DFT results

According to r2SCAN, Mg at the (11-22)[1-100] symmetric tilt grain boundary in hcp Ru (substituting on the most open Ru site, one solute atom per 0.95 nm²) (remark: this method missed its lab check) has a segregation energy from a substitutional site in bulk Ru (negative if bound) of -0.48 eV.